Computed values

We ran rVV10 on a neutral H interstitial in 4H-SnSe2 (P63mc) (under -3% of biaxial strain in the (0001) plane, 24-atom cell, Se-rich) (remark: doubtful: it includes the strain energy of another functional's geometry) and found that its formation energy is 0.61 eV.

When the neutral O vacancy (V_O) (4-fold site) in orthorhombic ordered Sn₀.₅Si₀.₅O₂ (Cmmm, no. 65) (24-atom supercell, referenced to the pure elements) is calculated with PBE (remark: doubtful: it includes the strain energy of another functional's geometry), the formation energy is 2.98 eV.

When a neutral Ge antisite on the Se site (Ge_Se) in rhombohedral GeSe (supercell of 32 atoms, under germanium-rich conditions) is calculated with PET-OMat-S (machine-learned potential) (remark: doubtful: it includes the strain energy of another functional's geometry), the formation energy is 1.10 eV.

When the neutral Te vacancy (V_Te) (site 2 of 3) in trigonal Hf₄S₂Se₃Te₃ (P3m1, no. 156) (36-atom supercell, referenced to the pure elements) is calculated with MACE-MPA-0 (machine-learned potential) (remark: doubtful: it includes the strain energy of another functional's geometry), the formation energy is 2.01 eV.

We ran PBE on the neutral Sc vacancy (V_Sc) in rhombohedral ordered Sc₀.₅Al₀.₅N (R3m, no. 160) (28-atom supercell, referenced to the pure elements) and found that its formation energy is 8.98 eV.

When a neutral N interstitial in antifluorite Be2B (Fm-3m) (48-atom cell, Be-rich) is calculated with PBE (remark: doubtful), the formation energy is -1.95 eV.

When the neutral S vacancy (V_S) in a sheet of ZrS₂ (supercell of 36 atoms, under zirconium-rich conditions) is calculated with PBE (remark: doubtful: it includes the strain energy of another functional's geometry), the formation energy is 0.43 eV.

We ran r2SCAN on the neutral Sn vacancy (V_Sn) in A15 SnNb₃ (Pm3̄n, no. 223) (supercell of 32 atoms, under tin-rich conditions) and found that its formation energy is 4.65 eV.

When the neutral N vacancy (V_N) in hexagonal ordered Hf₀.₅Zr₀.₅N (P6̄m2, no. 187) (36-atom supercell, referenced to the pure elements) is calculated with MACE-MPA-0 (machine-learned potential), the formation energy is 3.13 eV.

We ran LDA on a neutral N vacancy (next to 3 Al and 3 Y) in YInAlN3 (P3m1) (24-atom cell, from the pure elements) (remark: doubtful: it includes the strain energy of another functional's geometry) and found that its formation energy is 4.16 eV.

We ran r2SCAN on the neutral N vacancy (V_N) (site 4 of 6) in trigonal Al₂Ga₃InN₆ (P3m1, no. 156) (36-atom supercell, referenced to the pure elements) (remark: doubtful: it includes the strain energy of another functional's geometry) and found that its formation energy is 4.62 eV.

We ran r2SCAN on the neutral As vacancy (V_As) in trigonal In₃P₂As (P3m1, no. 156) (24-atom supercell, referenced to the pure elements) (remark: doubtful) and found that its formation energy is 2.78 eV.

When the neutral In vacancy (V_In) in tetragonal ordered In₀.₅Ga₀.₅N (P4̄m2, no. 115) (32-atom supercell, referenced to the pure elements) is calculated with MACE-MPA-0 (machine-learned potential), the formation energy is 5.00 eV.

When a neutral O vacancy in cubic BaTiO3 (Pm-3m) (40-atom cell, from the pure elements) is calculated with rSCAN (remark: doubtful: it includes the strain energy of another functional's geometry), the formation energy is 5.81 eV.

When the neutral In vacancy (V_In) (site 1 of 3) in trigonal ordered In₀.₅Ga₀.₅As (P3m1, no. 156) (48-atom supercell, referenced to the pure elements) is calculated with PBEsol (remark: doubtful), the formation energy is 2.62 eV.

We ran PET-OMat-S (machine-learned potential) on the neutral Se vacancy (V_Se) (next to 3 W) in hexagonal WNbSe₄ (P6̄m2, no. 187) (24-atom supercell, referenced to the pure elements) (remark: doubtful: it includes the strain energy of another functional's geometry) and found that its formation energy is 3.52 eV.

We ran PBEsol on the neutral P vacancy (V_P) (next to 4 Ga) in rhombohedral AlGa₅P₂As₄ (R3, no. 146) (24-atom supercell, referenced to the pure elements) and found that its formation energy is 3.31 eV.

We ran MACE-MPA-0 (machine-learned potential) on the neutral Ni vacancy (V_Ni) (next to 4 Mn, 6 Ni and 2 Pt) in tetragonal Ni₅PtMn₂ (P4/mmm, no. 123) (32-atom supercell, referenced to the pure elements) and found that its formation energy is 1.58 eV.

We ran rev-vdW-DF2 on a neutral Pd antisite on the Pt site (Pd_Pt) in monoclinic PdPtTe₄ (P2₁/c, no. 14) (24-atom supercell, referenced to the pure elements) (remark: doubtful) and found that its formation energy is -0.12 eV.

We ran PBE on a neutral Ta-on-Nb antisite (site 1 of 3) in TaNb5N6 (Pmm2) (24-atom cell, from the pure elements) and found that its formation energy is 0.03 eV.

When a neutral interstitial H atom (Hᵢ) in trigonal NaK₂Cl₃ (P3̄m1, no. 164) (24-atom supercell, referenced to the pure elements) is calculated with PBE, the formation energy is 2.39 eV.

When the neutral As vacancy (V_As) in orthorhombic AlGaPAs (Pmm2, no. 25) (32-atom supercell, referenced to the pure elements) is calculated with r2SCAN, the formation energy is 3.97 eV.

We ran MACE-MPA-0 (machine-learned potential) on the neutral O vacancy (V_O) (site 2 of 5) in tetragonal SnZr₃Ba₄O₁₂ (P4/mmm, no. 123) (40-atom supercell, referenced to the pure elements) and found that its formation energy is 5.31 eV.

When a neutral As antisite on the In site (As_In) in trigonal AlGaInAs₃ (P3m1, no. 156) (24-atom supercell, referenced to the pure elements) is calculated with r2SCAN (remark: doubtful: it includes the strain energy of another functional's geometry), the formation energy is 1.91 eV.

We ran PBEsol on the neutral As vacancy (V_As) (site 2 of 2) in monoclinic ordered GaP₀.₆As₀.₄ (Cm, no. 8) (30-atom supercell, referenced to the pure elements) (remark: doubtful) and found that its formation energy is 2.74 eV.

When the neutral Ti vacancy (V_Ti) in AlB2-type TiB₂ (supercell of 24 atoms, under boron-rich conditions) is calculated with LDA (remark: doubtful: it includes the strain energy of another functional's geometry), the formation energy is 2.78 eV.

When a neutral S vacancy (site 1 of 3) in Nb2S3Se (P3m1) (24-atom cell, from the pure elements) is calculated with PET-MAD-S 1.6 (machine-learned potential) (remark: doubtful: it includes the strain energy of another functional's geometry), the formation energy is 2.71 eV.

When a neutral interstitial Xe atom (Xeᵢ) in rhombohedral ordered In₁.₅Ga₀.₅S₃ (R3, no. 146) (30-atom supercell, referenced to the pure elements) is calculated with SevenNet-0 (machine-learned potential) (remark: doubtful: the cells may differ in a second way, such as a distortion that only some of them made, so their differences needn't come from the stated change), the formation energy is 2.49 eV.

We ran SevenNet-0 (machine-learned potential) on a neutral interstitial F atom (Fᵢ) in hexagonal ordered Mg₀.₅Zn₀.₅O (P6̄m2, no. 187) (32-atom supercell, referenced to the pure elements) and found that its formation energy is -1.09 eV.

We ran PBEsol on a neutral interstitial O atom (Oᵢ) in rhombohedral Zr₃CN (R32, no. 155) (30-atom supercell, referenced to the pure elements) and found that its formation energy is -5.83 eV.

We ran PBEsol on a neutral Mg vacancy in LiMgH3 (R3c) (70-atom cell, from the pure elements) (remark: doubtful: it includes the strain energy of another functional's geometry) and found that its formation energy is 6.05 eV.

We ran PBE on a neutral Br antisite on the S site (Br_S) (site 2 of 2) in a sheet of CrCoS₂Br₂ (36-atom supercell, referenced to the pure elements) and found that its formation energy is 0.65 eV.